rev-vdW-DF2 gives the reaction Ir(EtCp)(chd)* → Ir(cyclo[C(CHCH3)CHCHCHCH])(chd)* + H* on Ir(111) precovered with 5.6 CO per nm² (1.61 nm² cell, chd: 1,3-cyclohexadiene) a carbon-hydrogen distance in the activated complex (bond being broken) of 1.52 Å, a rigid-slab imaginary frequency at the first-order saddle point, given as a positive number of 825 1/cm, a net Bader charge of the adsorbate at the transition state of 0.46 e and a ZPVE correction to the forward barrier height of -0.15 eV.
rev-vdW-DF2 predicts that cyclo[CH2CH2CH2CHCH](ads) → cyclo[CH2CH2CHCHCH](ads) + H(ads) over Al-terminated Ni2Al3 (10-11) has a carbon-hydrogen distance in the activated complex (bond being broken) of 1.84 Å, a rigid-slab imaginary frequency at the first-order saddle point, given as a positive number of 532 1/cm, a net Bader charge of the adsorbate at the transition state of -1.49 e and a ZPVE correction to the forward barrier height of -0.16 eV.
rev-vdW-DF2 predicts that the reaction CHC(O)CHC(O)O* → CC(O)CHC(O)O* + H* on Pt(111) has a carbon-hydrogen distance in the activated complex (bond being broken) of 1.33 Å, a rigid-slab imaginary frequency at the first-order saddle point, given as a positive number of 119 1/cm, a net Bader charge of the adsorbate at the transition state of -0.74 e and a ZPVE correction to the forward barrier height of -0.14 eV.
rev-vdW-DF2 gives cyclo[CCHCHCHCHCH](ads) → cyclo[CCCHCHCHCH](ads) + H(ads) over Si-terminated Mo5Si3 (110) a carbon-hydrogen distance in the activated complex (bond being broken) of 1.56 Å, a rigid-slab imaginary frequency at the first-order saddle point, given as a positive number of 827 1/cm, a net Bader charge of the adsorbate at the transition state of -1.08 e and a ZPVE correction to the forward barrier height of -0.16 eV.
rev-vdW-DF2 gives the reaction NiCp(NO)* → Ni(cyclo[CCHCHCHCH])(NO)* + H* on Al/Ni-terminated NiAl(110) precovered with 6.4 CH3 per nm² (slab cell with a surface area of 0.94 nm²) (remark: the layer rearranges into a higher form than its reference, and a lower one may exist) a carbon-hydrogen distance in the activated complex (bond being broken) of 1.72 Å, a rigid-slab imaginary frequency at the first-order saddle point, given as a positive number of 886 1/cm, a net Bader charge of the adsorbate at the transition state of -2.08 e and a ZPVE correction to the forward barrier height of -0.18 eV.
rev-vdW-DF2 gives the reaction Rh(C2H4)2(acac)* → Rh(CH3C(O)CHC(CH2)O)(C2H4)2* + H* on Rh(111) precovered with 6.4 CH3 per nm² (1.57 nm² cell, acac: acetylacetonate) (remark: the barrier may be too high, as the path starts above the reactants' lowest state) a carbon-hydrogen distance in the activated complex (bond being broken) of 1.38 Å, a rigid-slab imaginary frequency at the first-order saddle point, given as a positive number of 591 1/cm, a net Bader charge of the adsorbate at the transition state of -0.16 e and a ZPVE correction to the forward barrier height of -0.16 eV.
rev-vdW-DF2 gives the conversion of adsorbed CH3OH to adsorbed CH2OH plus adsorbed hydrogen on Ru(0001) covered beforehand by 1.3 DMBD per nm² (1.59 nm² cell, dmbd: 2,3-dimethylbutadiene) a carbon-hydrogen distance in the activated complex (bond being broken) of 1.48 Å, a rigid-slab imaginary frequency at the first-order saddle point, given as a positive number of 958 1/cm, a net Bader charge of the adsorbate at the transition state of -0.17 e and a ZPVE correction to the forward barrier height of -0.17 eV.
rev-vdW-DF2 gives the reaction CH2CHCHC* → CHCHCHC* + H* on Al/Cu-terminated η2-CuAl(001) (axes b < c < a) a carbon-hydrogen distance in the activated complex (bond being broken) of 1.73 Å, a rigid-slab imaginary frequency at the first-order saddle point, given as a positive number of 858 1/cm, a net Bader charge of the adsorbate at the transition state of -2.60 e and a ZPVE correction to the forward barrier height of -0.16 eV.
rev-vdW-DF2 gives the reaction NiCp(NO)* → Ni(cyclo[CCHCHCHCH])(NO)* + H* on Ni/Si-terminated NiSi(111) precovered with 7.8 Ni per nm² (slab cell with a surface area of 1.16 nm²) a carbon-hydrogen distance in the activated complex (bond being broken) of 1.70 Å, a rigid-slab imaginary frequency at the first-order saddle point, given as a positive number of 900 1/cm, a net Bader charge of the adsorbate at the transition state of -0.89 e and a ZPVE correction to the forward barrier height of -0.15 eV.
rev-vdW-DF2 gives the dissociation of adsorbed CH3CH(CH3)OH to adsorbed CH3C(CH3)OH and H on Mo(110) with 2.3 preadsorbed acetylacetonate ligands per nm² (1.75 nm² cell, acac: acetylacetonate) (remark: the layer has a lower arrangement that the search missed; the barrier may be too high, as the path starts above the reactants' lowest state) a carbon-hydrogen distance in the activated complex (bond being broken) of 1.50 Å, a rigid-slab imaginary frequency at the first-order saddle point, given as a positive number of 1046 1/cm, a net Bader charge of the adsorbate at the transition state of -0.38 e and a ZPVE correction to the forward barrier height of -0.21 eV.